Calculated properties

At the DFT (r2SCAN) level, a freestanding 0.61-nm-thick (11-20)-oriented thin film of Cu2Al3 (P-3m1, No. 164) (at 300 K, for charge transport in the [1-100] direction in a slab of 3 atomic planes) (remark: not checked against measurements) shows a ballistic Landauer conductance per width of 5.88 G₀/nm, a specific ballistic conductance Gb/A of 0.741 ×10¹⁵ S/m², a (G_bal/A)/(G_bal/A)_bulk of 1.33 and an electrical conductivity normalized to the bulk value for the same constant relaxation time of 1.15.
According to RPBE on rescaled r²SCAN geometries, a freestanding 0.81-nm-thick (112)-oriented thin film of Pt2Si (diplatinum silicide) (I4/mmm, No. 139) (at 300 K, for charge transport in the [1-10] direction in a slab of 4 atomic planes) (remark: not checked against measurements) has a ballistic-limit G/W (chemical potential shift Δμ = -0.2 eV) of 5.83 G₀/nm, a ballistic-limit G/W (chemical potential shift Δμ = -0.1 eV) of 6.00 G₀/nm, a ballistic-limit G/W (chemical potential shift Δμ = +0.1 eV) of 5.64 G₀/nm and a ballistic-limit G/W (chemical potential shift Δμ = +0.2 eV) of 5.79 G₀/nm.
At the PBEsol on rescaled r²SCAN geometries level, a freestanding 1.99-nm-thick (001)-oriented thin film of Al3Hf (I4/mmm, No. 139) (D0₂₂ phase, N = 9 layers, double-sided Al termination, 300 K, j ∥ [110]) (remark: not checked against measurements) shows a ballistic-limit G/W (chemical potential shift Δμ = -0.2 eV) of 9.52 G₀/nm, a ballistic-limit G/W (chemical potential shift Δμ = -0.1 eV) of 9.45 G₀/nm, a ballistic-limit G/W (chemical potential shift Δμ = +0.1 eV) of 9.52 G₀/nm and a ballistic-limit G/W (chemical potential shift Δμ = +0.2 eV) of 9.70 G₀/nm.
According to RPBE on rescaled r²SCAN geometries, a freestanding 1.19-nm-thick (101)-oriented thin film of MoSi2 (moly disilicide) (I4/mmm, No. 139) (atomic layers: 12, termination: Si on Mo (both surfaces), as-cut outer layer spacing: 0.99 Å, adsorbate: H (ordered, top surface), coverage: 7.4 atoms/nm², temperature: 300 K, current direction: [010]) (remark: not checked against measurements) has a ballistic-limit G/W (chemical potential shift Δμ = -0.2 eV) of 6.52 G₀/nm, a ballistic-limit G/W (chemical potential shift Δμ = -0.1 eV) of 5.79 G₀/nm, a ballistic-limit G/W (chemical potential shift Δμ = +0.1 eV) of 4.46 G₀/nm and a ballistic-limit G/W (chemical potential shift Δμ = +0.2 eV) of 4.31 G₀/nm.
At the PBEsol + non-self-consistent spin-orbit coupling on rescaled r²SCAN geometries level, a free-standing 2.33 nm thick (110) film of OsAl (Pm-3m) (11 atomic layers, 300 K, current along [001]) (remark: not checked against measurements) shows a ballistic-limit G/W (chemical potential shift Δμ = -0.2 eV) of 32.5 G₀/nm, a ballistic-limit G/W (chemical potential shift Δμ = -0.1 eV) of 32.2 G₀/nm, a ballistic-limit G/W (chemical potential shift Δμ = +0.1 eV) of 30.5 G₀/nm and a ballistic-limit G/W (chemical potential shift Δμ = +0.2 eV) of 28.0 G₀/nm.
At the DFT (r2SCAN) level, a freestanding 0.39-nm-thick (010)-oriented thin film of Cu3Al (Pmmn, No. 59) (3-layer slab with symmetric mixed Al/Cu termination, a shorter than b, T = 300 K, transport along [100]) (remark: not checked against measurements) shows a ballistic-limit G/W (chemical potential shift Δμ = -0.2 eV) of 6.40 G₀/nm, a ballistic-limit G/W (chemical potential shift Δμ = -0.1 eV) of 6.54 G₀/nm, a ballistic-limit G/W (chemical potential shift Δμ = +0.1 eV) of 5.46 G₀/nm and a ballistic-limit G/W (chemical potential shift Δμ = +0.2 eV) of 3.95 G₀/nm.
According to RPBE on rescaled r²SCAN geometries, a free-standing 0.71 nm thick (111) film of Au (Fm-3m) (3 atomic layers, with 6.8 N atoms/nm² adsorbed in an ordered layer on the top face, 300 K, current along [10-1]) (remark: not checked against measurements) has a ballistic-limit G/W (chemical potential shift Δμ = -0.2 eV) of 3.96 G₀/nm, a ballistic-limit G/W (chemical potential shift Δμ = -0.1 eV) of 4.43 G₀/nm, a ballistic-limit G/W (chemical potential shift Δμ = +0.1 eV) of 4.01 G₀/nm and a ballistic-limit G/W (chemical potential shift Δμ = +0.2 eV) of 3.37 G₀/nm.
At the DFT (r2SCAN) level, a free-standing 1.12 nm thick (111) film of RuAl (Pm-3m) (13 atomic layers, both faces Al-terminated, with 6.5 F atoms/nm² adsorbed in an ordered layer on the top face, 300 K, current along [1-21]) (remark: not checked against measurements) shows a ballistic Landauer conductance per width of 11.1 G₀/nm, a specific ballistic conductance Gb/A of 0.766 ×10¹⁵ S/m², a (G_bal/A)/(G_bal/A)_bulk of 0.560, an electrical conductivity normalized to the bulk value for the same constant relaxation time of 0.284 and a ballistic conductance ratio G/G_clean (same crystallographic direction) of 1.09.